Simulation summary

According to PET-OMat-S (machine-learned potential), AuScTe2 in R3m, no. 160 has an elastic tensor component C44 of 1.57 GPa, a Poisson's ratio from the Hill-averaged bulk and shear moduli of 0.365, a longitudinal sound velocity v_l (polycrystalline) of 1.751 km s⁻¹, a transverse elastic wave velocity in the polycrystal of 0.809 km s⁻¹ and a Debye temperature derived from elastic moduli of 83.63 K.